{"formula": "rutile tin dioxide", "sg": "P4_2/mnm", "case": "Mg_Sn defect, charge +1, spin 3/2, about Cs symmetry, nucleus: Sn with 6 O at 2.02 to 2.08 Å, 3.61 Å from the atom with the most spin, mean of 2 alike", "xc": "r2SCAN on HSE06 geometries", "remark": "a lower, rearranged state exists; the ground state is unsure; the isotropic part lacks core polarization", "isotropic component of the tin-119 hyperfine tensor [MHz]": 16.3, "A_dip(¹¹⁹Sn) (A∥ = A_iso + 2A_dip) [MHz]": -0.41}
{"formula": "InGaZnO4 (IGZO)", "sg": "P2/m", "case": "Sn_Ga–F_i center, Ga and Zn ordered in rows, charge +1, spin 1/2, about Cs symmetry, nucleus: Sn with 5 O at 2.01 to 2.11 Å and 1 F at 2.07 Å, part of the defect, 4.28 Å from the atom with the most spin", "xc": "DD-PBE0 on HSE06 geometries", "remark": "the isotropic part lacks core polarization", "isotropic component of the tin-119 hyperfine tensor [MHz]": 21.2, "A_dip(¹¹⁹Sn) (A∥ = A_iso + 2A_dip) [MHz]": -0.86}